Task: estimate the r2SCAN+DMFT at 600 K with a fixed double counting, paramagnetic result for Hf4NbC4 (space group I4/m).
Answer: PM-state E_gap (DMFT) 0.0 eV, m*/m_DFT from DMFT 1.10, DMFT electronic specific heat coefficient per formula unit 10.9 mJ/(mol K²), largest instantaneous local magnetic moment along one axis from DMFT 1.69 μ_B and largest long-time local moment (z component, paramagnetic DMFT) 0.10 μ_B